glassy Al3O3N, reaction Al-O + NH3 → Al-NH2 + H-O of one molecule with one Al-O bond, at one 1.86 Å bond picked as typical, with the attacked Al bonded to 5 O and 1 N, and the leaving O to 3 Al at angles of 129° and 140° to the bond by PBE0-D3(BJ) on r2SCAN+rVV10 geometries (remark: barely checked against measurements; a learned potential made the glass; other bonds change too; probably about 0.2 eV too low, to judge by coupled cluster on molecules; the search is unsure in glasses with a metal; includes a lasting rearrangement of the glass) → relative TS energy ΔETS (w.r.t. the gas-phase reactant and guest-free glass) 3.18 eV
glassy GeS2, reaction S-S + H2O → S-OH + H-S of one molecule with one S-S bond, at one 2.05 Å bond picked for a low product, with the attacked S bonded to 2 S, and the leaving S to 1 S and 1 Ge at an angle of 98° to the bond by rev-vdW-DF2 on r2SCAN+rVV10 geometries (remark: barely checked against measurements; a learned potential made the glass; probably about 0.2 eV too low, to judge by coupled cluster on molecules) → relative TS energy ΔETS (w.r.t. the gas-phase reactant and guest-free glass) 1.75 eV, activation barrier ΔE‡ referenced to the molecule's most stable precursor state at the bond 2.18 eV
dried amorphous SiO2, with strained, exposed Si and 1.4 free OH per nm², reaction O-H* + WF6 → O-WF5* + HF (first ligand exchange), 1.45 nm² cell by rev-vdW-DF2//r2SCAN+rVV10 (remark: r2SCAN+rVV10 missed its lab check on barriers; one patch of a glass that a learned potential made) → ETS relative to the separated reactants 0.41 eV, reverse activation energy relative to the adsorbed products 1.04 eV
glassy TiO2, reaction Ti-O + CH3OH → Ti-OCH3 + H-O of one molecule with one Ti-O bond, at one 1.84 Å bond picked for a low transition state, with the attacked Ti bonded to 6 O, and the leaving O to 2 Ti at an angle of 101° to the bond by PBE0-D3(BJ) on r2SCAN+rVV10 geometries (remark: barely checked against measurements; a learned potential made the glass; other bonds change too; probably about 0.2 eV too low, to judge by coupled cluster on molecules; the search is unsure in glasses with a metal; includes a lasting rearrangement of the glass) → relative TS energy ΔETS (w.r.t. the gas-phase reactant and guest-free glass) 0.19 eV
amorphous GeSe2, reaction Se-Se + H2S → Se-SH + H-Se of one molecule with one Se-Se bond, at one 2.34 Å bond picked for a low transition state and for a low product, with the attacked Se bonded to 1 Se and 1 Ge, and the leaving Se to 1 Se and 1 Ge at an angle of 101° to the bond by r2SCAN on r2SCAN+rVV10 geometries (remark: barely checked against measurements; a learned potential made the glass; other bonds change too; probably about 0.2 eV too low, to judge by coupled cluster on molecules; a higher saddle may lie on the way; counted from a lower form of the glass) → relative TS energy ΔETS (w.r.t. the gas-phase reactant and guest-free glass) 1.01 eV
glassy InGaZnO4, reaction Ga-O + H2O → Ga-OH + H-O of one molecule with one Ga-O bond, at one 1.91 Å bond picked for a low transition state, with the attacked Ga bonded to 5 O, and the leaving O to 2 Ga and 1 In at angles of 104° and 105° to the bond by rev-vdW-DF2 on r2SCAN+rVV10 geometries (remark: barely checked against measurements; a learned potential made the glass; other bonds change too; probably about 0.2 eV too low, to judge by coupled cluster on molecules; the search is unsure in glasses with a metal; a higher saddle may lie on the way) → relative TS energy ΔETS (w.r.t. the gas-phase reactant and guest-free glass) -0.01 eV